DFT results

pyrochlore Y2Mn2O7 / r2SCAN, with HSE06's ε∞ / highest vibration at Γ, with the longitudinal shift 713 cm⁻¹
Hf2NiAl3 [P63/mmc] / DFT (r2SCAN) (remark: the magnetic order is undecided) / magnetic moment 0.2 μB/atom
Ir2BeSi [Fm-3m], (111) surface / DFT (r2SCAN) / surface energy 1.8 J/m2
rhombohedral Ra4SrZr5O15 (radium strontium zirconium oxide) [R-3m] / DFT (r2SCAN) / bulk modulus 161 GPa
Sc6Cu2In [Immm] / DFT (r2SCAN) / density 4.45 g/cm³ / energy above competing phases 33 meV/atom / cohesive energy 4.08 eV/atom / states at Fermi level 0.65 per eV per atom
orthorhombic Zr3BiN (zirconium bismuth nitride) [Cmcm] / DFT (r2SCAN) / formation energy -1.0 eV/atom
tetragonal W-Rh-Zn compound WRh2Zn (102) [P4/mmm] / the study of adsorption in HSE06+D4 (starting from r2SCAN's structures) / adsorption energy of H by HSE06+D4 -1.06 eV / adsorption energy of CO by HSE06+D4 -2.313 eV / adsorption energy of H less that of CO by HSE06+D4 1.25 eV
orthorhombic AuSc16Mo7O48 (gold scandium molybdenum oxide) [Fmmm], (010) facet / DFT (r2SCAN) / surface energy 0.9 J/m2
monoclinic Tl2Zr3Se6 (thallium zirconium selenide) [C2/m], (001) facet / DFT (r2SCAN) / surface energy 0.1 J/m2
K2PbO2 [P-1] / DFT (r2SCAN) / volume 22 Å³/atom
Cu2CdSiTeSe3 [Cm] / DFT (r2SCAN) / volume 24 Å³/atom
trigonal ordered Mg0.8Cd0.2Se [P3m1] / G0W0 from r2SCAN (with r2SCAN's spin-orbit coupling added) / calculated excess of the least direct gap over the band gap by G0W0 with spin-orbit coupling 0.00 eV